Relaxed structures from a DFT study of the reaction As-As + H2 → As-H + H-As of one molecule with one As-As bond in amorphous As2Se3

They can include metastable forms, forms that only their symmetry keeps from distorting, and reference structures, such as a clean host or a free molecule. Many lattices were held, and may come from another functional. Learned potentials proposed many of the starting structures, and made any amorphous part.

A cell of the film after the reaction (42 As, 2 H and 63 Se atoms), relaxed in r2SCAN+rVV10:
107
Lattice="14.635 -0.0197 0.0833 -0.0248 14.6683 -0.4297 0.09 -0.4382 14.8518" pbc="T T T"
Se 5.693 12.012 -0.095
As 10.555 9.453 0.006
Se 3.972 5.515 0.431
Se 11.97 11.339 0.433
As 3.449 11.428 0.579
Se 2.448 13.615 0.61
Se 13.787 9.868 0.702
Se 7.697 0.541 1.037
As 9.345 13.503 1.156
As 7.09 10.647 1.368
As 10.585 1.955 1.656
Se 12.768 6.465 1.829
As 10.353 6.562 1.911
Se 12.713 3.034 2.064
Se 10.165 8.942 2.349
Se 6.332 3.43 2.438
Se 1.033 7.88 2.387
Se 0.448 0.965 2.629
As 13.374 8.635 2.753
Se 8.266 12.173 2.843
As 1.955 13.92 2.934
Se 0.48 11.999 2.999
Se 6.851 7.025 3.146
Se 10.745 0.056 3.166
As 7.191 1.311 3.283
Se 5.25 -0.095 3.361
Se 2.946 3.068 3.514
Se 10.235 5.646 4.135
As 2.113 9.228 4.102
As 4.956 4.104 4.328
Se 14.534 4.779 4.292
As 12.735 3.171 4.451
As 7.837 5.437 4.657
As 13.924 0.993 4.804
As 7.553 8.736 4.761
Se 12.271 11.943 4.809
Se 3.027 7.232 5.118
As 4.143 0.655 5.372
As 14.611 11.964 5.428
As 1.715 3.866 5.474
Se 5.65 9.891 5.612
Se 0.449 9.617 5.81
Se 5.664 2.462 5.973
Se 10.856 8.805 6.021
Se 5.052 13.548 6.346
Se 8.523 0.559 6.432
Se 0.749 1.875 6.405
Se 9.149 11.881 6.445
Se 7.826 7.082 6.499
As 9.59 2.744 6.609
As 11.343 11.003 6.822
As 12.709 5.707 6.939
As 4.07 8.529 6.877
As 11.765 0.027 7.079
As 9.582 13.917 7.716
As 12.281 7.955 7.763
Se 3.268 13.116 7.806
Se 0.248 5.803 7.971
Se 5.352 6.797 7.98
Se 11.329 2.174 8.157
Se 8.167 3.965 8.155
Se 13.468 13.989 8.178
As 3.544 4.188 8.509
Se 11.14 6.103 8.752
Se 5.899 10.926 8.849
As 6.83 2.087 8.889
H 3.403 1.172 9.225
As 7.925 9.688 9.271
Se 3.384 6.405 9.417
Se 1.766 2.914 9.638
As 14.299 4.04 9.594
As 4.218 0.023 9.831
As 9.557 11.469 10.011
Se 5.277 3.531 10.091
Se 2.319 9.86 10.067
As 12.063 14.064 10.151
As 12.918 10.529 10.473
As 7.252 14.088 10.708
Se 8.191 1.662 10.829
As 0.875 8.052 10.891
Se 5.257 11.648 10.996
Se 7.629 6.426 11.113
Se 10.735 9.801 11.236
Se 7.074 8.716 11.298
Se 12.952 1.392 11.609
Se 13.322 12.62 11.595
Se 2.834 -0.216 11.814
Se 14.291 5.032 11.823
As 3.945 9.716 11.814
Se 8.953 12.862 11.889
Se 10.572 5.038 12.158
Se 13.857 9.242 12.245
As 1.999 5.151 12.252
H 6.601 -0.213 12.459
As 3.236 2.042 12.526
As 10.913 1.679 12.893
Se 1.97 7.473 12.964
As 8.768 6.256 13.223
Se 2.507 11.012 13.257
As 5.457 4.265 13.43
Se 5.309 1.891 13.802
Se 11.482 3.782 13.93
Se 1.633 2.101 14.326
Se 8.568 10.097 14.274
Se 7.579 4.54 14.51
Se 11.655 0.265 14.694
As 1.801 4.471 14.661

A cell of the film with the gas or its products, at a minimum along the reaction's path (42 As, 2 H and 63 Se atoms), relaxed in r2SCAN+rVV10:
107
Lattice="14.635 -0.0197 0.0833 -0.0248 14.6683 -0.4297 0.09 -0.4382 14.8518" pbc="T T T"
Se 5.524 11.801 -0.254
As 1.888 4.821 -0.121
As 10.519 9.566 0.043
Se 3.954 5.934 0.514
Se 2.524 13.798 0.495
As 3.289 11.512 0.608
Se 11.877 11.467 0.57
Se 13.695 9.977 0.814
Se 7.421 0.429 1.076
As 6.923 10.481 1.248
As 9.067 13.414 1.274
Se 12.626 6.485 1.655
As 10.264 1.846 1.78
As 10.241 6.606 1.944
Se 12.34 3.059 2.088
Se 6.004 3.405 2.211
Se 0.927 7.841 2.167
Se 0.299 1.147 2.403
Se 10.098 8.998 2.36
As 13.285 8.56 2.741
As 1.919 14.237 2.778
Se 7.899 12.018 2.854
Se 0.561 12.222 2.85
As 7.039 1.468 3.245
Se 10.405 -0.021 3.339
Se 6.831 7.262 3.251
Se 2.768 3.207 3.474
Se 5.219 -0.075 3.618
As 2.138 9.233 3.759
As 4.832 4.266 4.152
Se 10.207 5.834 4.224
Se 14.259 4.813 4.36
As 12.514 3.156 4.476
As 13.773 1.003 4.588
As 7.797 5.592 4.691
Se 12.404 12.058 4.793
Se 3.059 7.299 4.883
As 7.559 8.885 4.921
As 0.136 12.076 5.2
As 4.052 0.913 5.472
As 1.494 3.887 5.456
Se 0.538 9.672 5.491
Se 5.603 10.043 5.663
Se 5.639 2.746 5.873
Se 11.01 8.856 6.101
Se 0.613 1.782 6.231
Se 9.299 11.985 6.189
Se 4.837 13.729 6.422
Se 8.305 0.691 6.548
As 9.536 2.812 6.554
Se 7.74 7.12 6.585
As 3.888 8.652 6.707
As 11.451 11.115 6.799
As 11.857 0.221 7.03
As 12.339 5.625 7.458
As 9.655 13.989 7.532
As 12.6 8.046 7.724
Se 5.079 6.938 7.939
Se 8.273 4.186 8.108
H 0.297 10.899 8.124
Se 11.217 2.275 8.169
Se 14.635 5.348 8.222
H 14.491 11.468 8.35
Se 3.382 13.54 8.266
Se 13.32 14.105 8.315
As 3.493 4.259 8.399
As 6.678 2.469 8.761
Se 5.524 10.925 8.913
As 7.499 9.544 9.14
Se 3.042 6.49 9.216
Se 11.316 6.781 9.303
As 7.151 13.903 9.345
Se 2.009 2.699 9.582
As 14.383 3.469 9.704
As 9.177 11.297 9.822
Se 5.332 4.102 9.959
As 4.861 0.23 10.075
As 11.726 13.893 10.142
Se 1.923 9.661 10.212
Se 7.92 1.419 10.536
As 12.488 10.384 10.559
Se 7.643 6.462 10.996
As 0.412 7.875 10.982
Se 6.746 8.645 11.225
Se 4.982 11.292 11.182
Se 8.033 12.82 11.31
Se 10.269 9.83 11.356
Se 13.024 12.498 11.592
Se 12.375 1.259 11.675
Se 14.298 4.388 11.977
Se 10.115 4.591 11.977
As 3.531 9.447 11.959
Se 4.193 -0.171 12.329
As 1.946 5.023 12.276
Se 13.439 9.117 12.349
As 3.879 2.209 12.592
As 9.008 6.519 12.947
Se 1.492 7.285 13.045
As 10.402 1.409 13.064
As 5.513 5.109 13.434
Se 2.227 10.936 13.35
Se 6.026 2.771 13.557
Se 11.02 3.583 13.914
Se 8.511 10.153 14.229
Se 2.483 2.057 14.549
Se 7.458 5.773 14.671
Se 11.369 0.133 14.851

A cell of the film with the gas or its products, at a minimum along the reaction's path (42 As, 2 H and 63 Se atoms), relaxed in r2SCAN+rVV10:
107
Lattice="14.635 -0.0197 0.0833 -0.0248 14.6683 -0.4297 0.09 -0.4382 14.8518" pbc="T T T"
As 2.058 4.849 -0.107
Se 5.486 12.129 0.072
As 10.388 9.673 0.194
Se 4.236 5.777 0.374
Se 2.293 13.745 0.616
As 3.248 11.527 0.745
Se 11.759 11.565 0.69
Se 13.607 10.106 0.922
Se 7.614 0.586 1.094
As 9.265 13.59 1.264
As 6.913 10.802 1.54
As 10.399 2.122 1.815
Se 12.643 6.595 1.781
As 10.236 6.721 1.807
Se 12.548 3.224 2.07
Se 6.204 3.423 2.246
Se 0.912 8.078 2.231
Se 0.211 1.18 2.543
Se 10.031 9.032 2.527
As 13.246 8.703 2.861
Se 0.414 12.257 2.949
As 1.814 14.233 2.923
Se 6.59 7.278 2.952
Se 8.158 12.306 2.976
Se 10.684 0.177 3.245
As 7.09 1.43 3.311
Se 2.825 3.239 3.329
Se 5.169 -0.022 3.478
Se 9.915 5.496 3.86
As 2.094 9.398 3.899
As 4.869 4.266 4.076
As 12.662 3.587 4.444
Se 14.468 5.179 4.367
As 7.563 5.708 4.506
As 7.233 9.052 4.511
Se 12.092 11.684 4.522
As 13.781 1.391 4.76
Se 2.945 7.408 4.986
As 1.735 4.147 5.303
As 14.356 12.049 5.311
As 4.056 0.893 5.409
Se 5.377 10.145 5.6
Se 0.516 9.806 5.681
Se 5.638 2.713 5.808
Se 11.292 8.318 5.91
Se 0.793 2.161 6.236
Se 7.765 7.443 6.221
Se 8.512 0.059 6.327
As 10.09 1.907 6.347
Se 4.923 13.766 6.381
H 12.334 13.926 6.363
Se 9.069 11.151 6.537
As 11.414 10.614 6.58
As 3.865 8.697 6.824
H 10.909 13.308 6.8
Se 8.796 3.591 7.535
As 12.822 5.416 7.518
As 9.555 13.325 7.546
As 13.3 0.165 7.601
As 12.795 7.844 7.713
Se 5.305 7.043 7.867
Se 3.469 13.555 8.214
Se 11.444 1.567 8.342
As 3.907 4.359 8.267
Se 0.454 5.431 8.306
As 7.045 2.151 8.424
Se 5.446 10.772 9.062
Se 13.584 13.371 9.066
Se 11.502 6.494 9.221
Se 2.565 2.652 9.407
As 7.431 9.43 9.365
As 0.26 3.327 9.454
Se 3.576 6.429 9.475
As 7.058 13.724 9.523
Se 5.926 3.99 9.563
As 4.847 0.221 10.145
As 9.014 11.213 10.166
Se 8.183 1.2 10.328
Se 1.608 9.62 10.308
As 11.619 13.836 10.366
As 12.248 10.382 10.898
Se 7.873 6.397 11.136
As 0.138 7.797 11.06
Se 4.714 11.187 11.263
Se 6.614 8.389 11.367
Se 10.065 9.598 11.572
Se 7.788 12.754 11.597
Se 12.561 1.213 11.704
Se 14.651 3.904 11.884
As 3.288 9.335 11.977
Se 3.804 -0.287 12.232
Se 12.417 12.423 12.156
As 2.084 5.02 12.28
Se 10.888 5.301 12.274
As 3.697 2.093 12.629
Se 13.245 8.986 12.562
As 10.61 1.834 13.002
Se 1.21 7.135 13.105
As 9.032 6.584 13.215
As 5.791 4.718 13.335
Se 5.935 2.331 13.49
Se 2.192 10.922 13.467
Se 11.518 3.847 13.987
Se 8.359 10.226 14.421
Se 2.388 2.031 14.64
Se 7.824 4.969 14.59
Se 11.398 0.452 14.806

A cell of the film after the reaction (42 As, 2 H and 63 Se atoms), relaxed in r2SCAN+rVV10:
107
Lattice="14.635 -0.0197 0.0833 -0.0248 14.6683 -0.4297 0.09 -0.4382 14.8518" pbc="T T T"
Se 5.601 11.648 -0.287
As 1.994 4.818 0.01
As 10.542 9.358 0.117
Se 2.631 13.741 0.405
Se 11.884 11.286 0.536
As 3.343 11.435 0.534
Se 4.062 5.907 0.668
Se 13.706 9.812 0.857
Se 7.377 0.338 1.079
As 9.046 13.331 1.227
As 6.958 10.362 1.282
As 10.2 1.797 1.675
Se 12.682 6.357 1.929
Se 12.275 3.036 2.046
As 10.285 6.449 2.095
Se 0.227 1.017 2.199
Se 6.059 3.333 2.261
Se 0.933 7.78 2.32
Se 10.107 8.856 2.454
Se 0.639 12.138 2.742
As 1.925 14.208 2.655
As 13.293 8.524 2.872
Se 7.953 11.927 2.85
Se 5.226 14.492 3.224
Se 10.388 -0.054 3.254
As 7.069 1.359 3.268
Se 6.824 7.095 3.322
Se 2.827 3.066 3.468
As 2.15 9.209 3.87
As 4.864 4.15 4.199
As 13.666 0.765 4.331
As 12.505 2.991 4.431
Se 14.332 4.551 4.421
Se 10.182 5.644 4.369
Se 12.299 11.801 4.467
As 7.767 5.478 4.843
As 7.55 8.783 4.924
Se 2.998 7.271 5.031
As 14.606 12.074 5.132
As 4.147 0.805 5.542
As 1.523 3.492 5.468
Se 0.571 9.778 5.597
Se 5.61 9.972 5.639
Se 0.742 1.219 5.875
Se 5.719 2.642 5.91
Se 10.99 8.685 6.029
Se 9.219 11.752 6.293
H 11.017 14.043 6.355
Se 4.91 13.637 6.496
As 11.474 10.979 6.577
Se 8.351 0.616 6.668
H 12.369 0.947 6.66
Se 7.737 7.096 6.665
As 3.926 8.632 6.793
As 9.774 2.579 7.013
As 9.888 13.847 7.389
As 12.303 5.492 7.585
As 12.582 7.926 7.665
As 13.096 1.6 7.861
Se 5.1 6.875 7.988
Se 8.281 4.093 8.14
Se 14.626 5.311 8.311
Se 3.419 13.531 8.311
Se 13.822 14.158 8.379
As 3.467 4.174 8.466
As 6.644 2.41 8.859
Se 5.653 10.924 8.87
Se 10.946 1.941 9.026
Se 3.011 6.425 9.211
As 7.645 9.579 9.157
Se 11.307 6.776 9.347
As 7.259 13.878 9.432
Se 1.947 2.653 9.669
As 14.382 3.555 9.941
As 9.303 11.328 9.895
Se 5.329 4.089 10.008
As 4.954 0.175 10.121
Se 1.892 9.596 10.132
As 12.13 13.884 10.097
As 12.595 10.238 10.531
Se 7.873 1.42 10.68
Se 7.631 6.467 11.014
As 0.518 7.768 11.058
Se 4.968 11.323 11.092
Se 6.836 8.682 11.226
Se 10.372 9.812 11.403
Se 8.093 12.776 11.406
Se 13.293 12.323 11.503
As 3.586 9.428 11.812
Se 12.878 1.074 11.872
Se 10.058 4.487 11.912
Se 14.407 4.492 12.198
Se 4.275 -0.174 12.385
As 2.08 5.05 12.428
Se 13.489 8.989 12.366
As 3.956 2.205 12.635
As 10.7 1.3 12.897
As 9.068 6.458 12.917
Se 1.674 7.338 13.131
Se 2.323 10.921 13.249
As 5.566 5.12 13.54
Se 6.091 2.786 13.618
Se 11.029 3.493 13.839
Se 8.556 9.957 14.268
Se 2.548 2.046 14.594
Se 7.558 5.776 14.704
Se 11.364 0.039 14.824

A cell of the film with the gas or its products, at a minimum along the reaction's path (42 As, 2 H and 63 Se atoms), relaxed in r2SCAN+rVV10:
107
Lattice="14.9012 -0.2211 -0.0206 -0.2177 14.3998 -0.0265 -0.032 -0.0269 14.0221" pbc="T T T"
Se 13.167 8.658 -0.009
Se 1.828 12.056 0.137
As 11.01 9.823 0.161
As 12.42 3.737 0.453
As 5.655 6.197 0.474
As 4.719 1.248 0.663
As 2.121 4.196 0.872
As 1.178 0.576 0.973
As 9.407 5.404 1.187
Se 1.339 6.471 1.425
Se 13.694 12.087 1.716
Se 6.403 10.765 1.876
Se 0.589 2.795 2.031
Se 4.212 3.673 2.145
Se 9.556 7.583 2.254
Se 8.437 2.538 2.406
As 4.044 10.567 2.424
As 8.787 12.65 2.474
Se 3.519 0.003 2.704
Se 10.924 13.867 2.736
As 7.221 7.558 2.84
As -0.121 10.398 2.793
As 6.764 0.961 3.053
Se 12.634 9.135 3.061
As 13.157 6.776 3.41
Se 4.106 8.37 3.442
As 10.646 2.741 3.452
Se 0.656 7.058 3.608
Se 9.385 10.702 3.816
As 3.449 2.051 3.884
As 7.156 9.803 3.957
H 2.671 4.823 4.217
Se 14.858 0.263 4.291
Se 7.521 13.584 4.276
Se 13.671 3.638 4.515
H 2.01 4.574 4.458
Se 3.945 11.571 4.622
Se 10.929 0.703 4.751
As 7.402 6.027 4.846
Se 0.271 11.455 4.931
Se 5.64 1.926 4.953
As 13.295 12.772 4.989
Se 10.124 4.36 5.139
Se 5.138 6.242 5.581
As 4.298 9.406 5.662
Se 12.811 6.88 5.794
As 13.93 1.707 5.935
Se 8.732 7.678 6.101
As 12.305 4.593 6.228
Se 2.009 9.162 6.431
Se 12.021 9.997 6.552
Se 1.261 2.473 6.867
Se 2.512 13.588 7.001
As 8.614 0.991 7.11
As 5.001 4.288 7.085
Se 2.093 5.629 7.17
Se 7.38 3.92 7.414
Se 13.314 13.332 7.35
Se 9.254 13.133 7.494
Se 5.791 11.797 7.575
As 13.748 10.978 7.94
Se 10.417 2.279 8.068
As 7.472 8.058 8.127
As 0.579 4.202 8.4
As 2.24 7.743 8.375
As 11.141 9.061 8.602
As 1.417 0.254 8.731
Se 8.863 9.934 8.728
As 4.017 12.844 8.742
Se -0.092 7.961 8.922
Se 7.064 0.77 8.978
As 7.481 12.84 9.063
Se 4.883 5.321 9.251
As 2.646 10.927 9.522
Se 3.209 1.694 9.62
As 7.143 4.604 9.743
Se 8.452 6.633 9.796
Se 13.323 1.537 9.948
Se 12.299 10.752 9.884
As 10.967 1.004 10.045
Se 0.967 12.5 10.223
Se 1.687 3.299 10.384
As 12.836 3.784 10.753
As 0.357 8.859 11.145
As 10.515 3.029 11.489
Se 4.119 10.837 11.474
As 4.064 7.592 11.738
As 9.397 12.137 11.745
Se 13.226 7.615 11.879
As 6.495 -0.01 11.975
Se 1.713 7.055 12.034
Se 9.967 8.862 12.217
Se 4.584 5.32 12.427
As 3.109 12.898 12.353
Se 8.122 10.252 12.631
Se 6.245 2.18 12.76
Se 14.088 3.791 12.79
Se 8.451 14.03 12.918
Se 14.303 0.016 13.221
Se 2.665 1.439 13.34
As 14.356 12.046 13.378
Se 11.183 12.154 13.405
Se 7.744 5.687 13.461
Se 11.039 1.954 13.551
Se 11.155 5.609 13.613
Se 5.006 8.446 13.804
Se 5.081 13.191 13.841

A cell of the film with the gas or its products, at a minimum along the reaction's path (42 As, 2 H and 63 Se atoms), relaxed in r2SCAN+rVV10:
107
Lattice="14.9012 -0.2211 -0.0206 -0.2177 14.3998 -0.0265 -0.032 -0.0269 14.0221" pbc="T T T"
As 8.657 5.102 -0.015
Se 12.833 8.417 -0.014
Se 4.949 13.462 0.015
As 12.031 3.998 0.121
As 5.52 6.432 0.218
As 10.697 9.608 0.159
Se 1.699 12.2 0.434
As 4.5 1.476 0.645
As 1.702 4.329 0.826
As 0.947 0.738 1.152
Se 0.981 6.594 1.47
Se 6.355 10.643 1.724
Se 13.469 11.799 1.866
Se 3.87 4.086 2.02
Se 9.19 6.396 1.963
Se 0.22 2.934 2.093
Se 8.725 2.51 2.304
As 8.691 12.779 2.321
Se 10.893 13.895 2.591
As 4.121 10.604 2.692
Se 3.512 0.417 2.801
As 14.678 9.903 2.795
As 6.769 1.258 2.874
As 7.092 5.654 2.896
H 6.535 7.076 2.996
Se 12.539 8.817 3.09
As 7.588 9.463 3.45
As 10.777 2.69 3.597
As 13.128 6.513 3.641
Se 4.064 8.343 3.55
Se 9.495 10.967 3.65
Se 0.627 6.893 3.779
As 3.482 2.541 3.895
Se 7.326 13.765 4.068
Se 0.038 0.413 4.313
H 6.776 10.163 4.552
Se 10.962 0.541 4.716
Se 5.785 2.484 4.707
Se 13.644 3.548 4.787
Se 0.328 11.265 4.89
Se 4.434 11.457 4.928
As 13.404 12.66 4.915
Se 10.067 4.054 5.432
As 7.467 5.522 5.36
Se 5.103 5.913 5.734
Se 8.576 7.634 5.84
As 4.482 9.189 5.803
As 14.008 1.517 6.042
Se 12.725 6.71 6.021
As 12.248 4.419 6.516
Se 12.296 9.865 6.497
Se 2.182 9.2 6.641
Se 1.349 2.368 6.899
As 8.506 0.735 7.042
Se 2.064 5.623 7.162
Se 9.006 12.812 7.22
Se 2.548 13.403 7.151
Se 13.383 13.227 7.288
As 4.912 4.324 7.633
Se 7.194 3.514 7.867
As 13.936 10.928 7.923
Se 10.444 1.84 7.998
As 7.796 7.814 8.132
Se 5.63 11.257 8.112
As 0.624 4.11 8.387
As 2.16 7.657 8.497
As 11.367 8.994 8.555
Se 9.079 9.792 8.617
As 1.444 0.193 8.791
Se 7.003 0.441 8.942
Se 14.686 7.668 8.869
As 3.961 12.685 8.994
As 7.538 12.543 9.078
Se 9.142 6.249 9.346
Se 5.309 5.796 9.504
Se 3.23 1.595 9.747
Se 12.43 10.75 9.826
As 2.48 10.913 9.85
Se 13.315 1.307 9.941
As 11.02 0.568 9.974
As 7.386 4.657 10.014
Se 1.73 3.275 10.405
Se 0.838 12.572 10.419
As 12.609 3.572 10.52
As -0.013 8.861 11.118
As 10.345 2.643 11.245
Se 12.827 7.59 11.765
Se 3.946 10.929 11.808
As 9.328 12.152 11.845
As 3.492 7.503 11.853
As 6.348 0.018 11.994
Se 9.901 8.989 11.988
Se 1.173 7.028 12.18
Se 7.949 10.244 12.434
Se 6.033 2.255 12.517
Se 13.804 3.839 12.582
As 2.927 13.02 12.591
Se 7.349 6.683 12.703
Se 3.942 5.292 12.774
Se 10.664 5.512 12.808
Se 8.329 14.092 12.922
Se 2.371 1.53 13.412
Se 10.849 1.97 13.479
Se 14.004 -0.017 13.561
As 14.265 12.029 13.595
Se 10.963 12 13.682
Se 4.443 8.54 13.835

A cell of the film after the reaction (42 As, 2 H and 63 Se atoms), relaxed in r2SCAN+rVV10:
107
Lattice="14.9012 -0.2211 -0.0206 -0.2177 14.3998 -0.0265 -0.032 -0.0269 14.0221" pbc="T T T"
Se 4.592 8.246 -0.016
Se 12.803 8.392 0.02
As 12.048 3.932 0.111
As 5.532 6.021 0.132
As 10.688 9.617 0.249
Se 1.651 12.096 0.438
As 4.453 1.375 0.598
As 1.661 4.235 0.799
As 0.912 0.631 1.141
Se 0.932 6.503 1.426
Se 9.455 6.614 1.748
Se 13.404 11.778 1.888
Se 3.798 3.978 2.041
Se 0.187 2.832 2.07
Se 6.37 10.65 2.056
As 8.743 12.956 2.257
As 4.018 10.289 2.492
Se 10.91 14.095 2.52
Se 8.682 3.079 2.59
Se 3.524 0.282 2.716
As 7.27 6.843 2.742
As 6.843 1.565 2.77
As 14.587 9.887 2.856
Se 12.477 8.763 3.148
H 7.633 8.231 3.237
Se 4.096 8.101 3.528
As 10.881 2.843 3.685
As 13.132 6.488 3.733
Se 0.63 6.86 3.735
Se 9.392 11.128 3.715
As 3.368 2.387 3.85
Se 7.378 14.068 3.933
Se 0.022 0.335 4.347
As 7.157 10.469 4.33
Se 10.985 0.632 4.704
Se 5.637 2.427 4.699
Se 3.826 11.324 4.678
H 6.763 11.886 4.737
Se 13.769 3.53 4.811
As 7.567 5.731 4.991
Se 0.157 11.233 4.977
As 13.275 12.661 4.96
Se 10.298 4.271 5.504
Se 5.281 6.071 5.701
As 4.334 9.18 5.709
Se 8.778 7.613 5.958
As 14.045 1.486 6.06
Se 12.99 6.721 6.138
As 12.467 4.437 6.609
Se 2.062 9.09 6.611
Se 12.079 9.864 6.561
Se 1.39 2.278 6.938
As 8.54 0.729 7.012
Se 2.168 5.535 7.232
Se 9.011 12.784 7.231
Se 2.515 13.337 7.166
Se 13.285 13.207 7.333
As 5.122 4.255 7.368
Se 7.453 3.598 7.508
As 13.783 10.882 7.941
Se 5.631 11.307 7.928
Se 10.488 1.8 8.006
As 7.793 7.678 8.143
As 0.673 4.043 8.403
As 2.139 7.612 8.515
As 11.231 8.97 8.64
As 1.414 0.107 8.816
Se 8.929 9.715 8.758
Se 6.971 0.484 8.857
Se 14.664 7.615 8.918
As 3.951 12.605 8.968
As 7.468 12.578 9.031
Se 5.354 5.436 9.449
Se 9.164 6.193 9.454
Se 3.208 1.493 9.781
As 7.525 4.418 9.816
As 2.49 10.801 9.822
Se 12.329 10.72 9.889
As 11.035 0.488 9.966
Se 13.333 1.213 9.959
Se 1.692 3.156 10.436
Se 0.825 12.438 10.388
As 12.634 3.479 10.533
As -0.005 8.852 11.15
As 10.365 2.557 11.252
Se 12.846 7.566 11.807
Se 3.896 10.772 11.823
As 9.258 12.075 11.836
As 6.301 -0.009 11.92
As 3.548 7.469 11.909
Se 1.219 7.035 12.193
Se 9.769 8.893 12.16
Se 6.003 2.215 12.456
Se 13.835 3.73 12.594
Se 3.852 5.156 12.598
Se 7.307 6.404 12.577
Se 7.862 10.216 12.55
As 2.889 12.883 12.583
Se 10.722 5.425 12.731
Se 8.294 14.074 12.832
Se 2.312 1.413 13.383
Se 13.974 -0.105 13.538
Se 10.833 1.911 13.503
As 14.204 11.939 13.611
Se 10.922 11.998 13.641
As 8.71 5.061 13.992
Se 4.905 13.355 13.98

A cell of the film with the gas or its products, at a minimum along the reaction's path (42 As, 2 H and 63 Se atoms), relaxed in r2SCAN+rVV10:
107
Lattice="14.635 -0.0197 0.0833 -0.0248 14.6683 -0.4297 0.09 -0.4382 14.8518" pbc="T T T"
Se 5.628 11.885 -0.276
As 10.575 9.544 -0.002
Se 3.958 5.846 0.498
As 3.395 11.495 0.548
Se 11.922 11.454 0.507
Se 2.577 13.76 0.475
Se 13.753 9.991 0.789
Se 7.551 0.516 1.154
As 7.016 10.53 1.199
As 9.175 13.461 1.272
As 10.407 1.871 1.749
Se 12.716 6.503 1.702
As 10.319 6.596 1.89
Se 12.495 3.067 2.054
Se 0.982 7.899 2.216
Se 6.125 3.456 2.276
Se 10.125 8.984 2.315
Se 0.404 1.122 2.411
As 13.334 8.617 2.744
Se 8.02 12.026 2.825
As 2.017 14.194 2.769
Se 0.645 12.192 2.864
Se 6.866 7.201 3.207
Se 10.559 0.003 3.314
As 7.15 1.517 3.333
Se 2.845 3.193 3.471
Se 5.323 -0.031 3.57
As 2.187 9.261 3.838
Se 10.241 5.757 4.145
As 4.88 4.267 4.194
As 12.615 3.146 4.444
Se 14.356 4.808 4.369
As 13.864 0.983 4.588
As 7.835 5.524 4.633
Se 12.441 11.984 4.69
Se 3.064 7.284 4.919
As 7.601 8.815 4.883
As 0.143 12.101 5.205
As 4.113 0.878 5.44
As 1.579 3.863 5.463
Se 0.619 9.729 5.603
Se 5.655 9.98 5.641
Se 5.671 2.722 5.904
Se 11.042 8.775 6.002
Se 9.328 11.912 6.112
Se 0.691 1.764 6.239
Se 4.921 13.681 6.342
Se 8.368 0.615 6.517
As 9.614 2.727 6.529
Se 7.796 7.051 6.54
As 3.961 8.601 6.736
As 11.486 11.034 6.691
As 11.91 0.111 6.988
As 12.404 5.573 7.397
As 9.696 13.889 7.492
As 12.633 7.996 7.641
Se 5.161 6.86 7.923
Se 11.301 2.174 8.132
Se 8.346 4.1 8.082
Se 0.066 5.369 8.101
Se 3.46 13.501 8.182
Se 13.383 13.953 8.249
As 3.554 4.201 8.404
As 6.755 2.376 8.739
Se 5.61 10.877 8.839
As 7.553 9.443 9.053
Se 3.134 6.43 9.234
Se 11.359 6.732 9.229
As 7.216 13.826 9.323
Se 2.031 2.666 9.571
As 14.422 3.483 9.674
As 9.312 11.149 9.652
As 4.899 0.166 10.034
Se 5.401 3.994 9.954
Se 1.956 9.659 10.129
As 11.802 13.821 10.096
Se 8.012 1.334 10.508
As 12.602 10.319 10.505
As 0.502 7.845 10.947
Se 7.652 6.426 10.995
Se 5.041 11.304 11.091
Se 6.826 8.64 11.184
Se 10.375 9.727 11.25
Se 8.225 12.652 11.175
Se 12.503 1.181 11.62
Se 13.081 12.43 11.563
Se 14.328 4.419 11.936
Se 10.152 4.565 11.936
As 3.594 9.463 11.855
Se 3.908 -0.208 12.171
As 1.985 5.006 12.26
Se 13.525 9.069 12.318
As 3.8 2.179 12.546
H 6.562 14.26 12.829
As 10.53 1.364 13.006
As 9.007 6.444 12.954
Se 1.596 7.283 13.012
H 7.184 0.019 13.119
Se 2.322 10.944 13.291
As 5.51 4.976 13.425
Se 5.944 2.627 13.59
Se 11.113 3.548 13.842
Se 8.591 10.16 14.169
Se 2.365 2.015 14.475
As 1.955 4.359 14.703
Se 7.475 5.609 14.654
Se 11.494 0.134 14.826
